DFT results

MgHg₂CdTe₄ in I-42m, no. 121, (110) facet, MgCdTe₂-terminated, with Hg₂Te₂ beneath, from the bulk band edges | HSE06 | electron affinity 4.43 eV
Cs4B9S9 in P-1, (1-10) surface, ending in S over Cs | r2SCAN | theoretical electronic band gap of the surface 3.16 eV